| Crystal | Case | Functional | Remark | IR intensity gain per cell, expressed as a single line of equal peak height [km/mol] |
|---|---|---|---|---|
| OH-covered monoclinic HfO$_2$(-111) (2.3 terminal OH nm⁻², 2.3 bridging OH nm⁻²) | gain peak (mostly the O-H stretch of OH bonded to two Hf) in the infrared difference spectrum (after less before, reacting groups only, field normal to the surface, 20 cm-1 line width) of the step O-MoF5* + H2O → O-MoF4(OH)* + HF (earlier: MoF6 binds at O-H and loses F as HF), in-plane cell area of 1.3 nm² | r²SCAN+rVV10 | not checked against measurements; other bonds also changed, which the equation doesn't show; the product may have lower forms | 3.3 |
| AlN(10-10) with NH$_2$ and H coadsorbed one per site on all first-layer Al and N atoms respectively | gain peak (mostly the symmetric N-H stretch of hydrogen-bonded NH2 bonded to Al) in the infrared difference spectrum (after less before, reacting groups only, field normal to the surface, 20 cm-1 line width) of the step N-H* + N-Hf(NH2)3* → (N)2Hf(NH2)2* + NH3 (earlier: HfCl4 binds at N-H and loses Cl as HCl, then NH3 replaces the grafted group's Cl with NH2, releasing HCl (three times)), in-plane cell area of 0.9 nm² | r²SCAN+rVV10 | not checked against measurements; the product may have lower forms | 14 |
| OH-terminated amorphous SiO$_2$ (4.1 OH nm⁻²) | gain peak (mostly the O-H stretch of OH bonded to Si; the higher in wavenumber of 2 such) in the infrared difference spectrum (after less before, reacting groups only, field normal to the surface, 20 cm-1 line width) of the step O-H* + O-Ru(C5H5)* → (O)2Ru* + CpH (earlier: RuCp2 binds at O-H and loses Cp as CpH), in-plane cell area of 1.5 nm² | r²SCAN+rVV10 | not checked against measurements; one small patch, and a learned potential made the glass; the product may have lower forms | 10 |
| OH-terminated amorphous InGaZnO$_4$ (6.9 OH nm⁻²) | gain peak (mostly the O-H stretch of hydrogen-bonded OH bonded to Si) in the infrared difference spectrum (after less before, reacting groups only, field normal to the surface, 20 cm-1 line width) of the step O-SiH3* + H2O → O-SiH2(OH)* + H2 (earlier: SiH3(NiPr2) binds at O-H and loses NiPr2 as HNiPr2), in-plane cell area of 1.2 nm² | r²SCAN+rVV10 | not checked against measurements; one small patch, and a learned potential made the glass; the product may have lower forms | 17 |